YNi2Zn4 (P42/mnm)
functional: r2SCAN meta-GGA
electric field gradient V_zz at Y: -3.97 ×10²¹ V/m²
η_Q(Y): 0.13
electric field gradient V_zz at Ni: 4.65 ×10²¹ V/m²
η_Q(Ni): 0.17
magnitude of C_Q(Ni): 18.2 MHz
highest Ni NQR frequency: 9.14 MHz

Ni12Ge3Sb (P4/mmm, tetragonal)
functional: r2SCAN meta-GGA
bare Drude plasma energy: 2.24 eV
minimum unscreened plasma energy over polarizations: 1.91 eV
ħω of the lowest plasmon: 18.22 eV
Q_LSP (−ε′/ε″) at 633 nm: 0.58
solar absorptance at zero transmittance: 35 %
daylight transmission at 10 nm thickness: 22 %

NaLiReCl6 (P-31c, trigonal)
functional: r2SCAN meta-GGA
Θ_CW: -34 K

LaYC3 (I2_13, cubic)
functional: r2SCAN meta-GGA
E_form: -0.31 eV per atom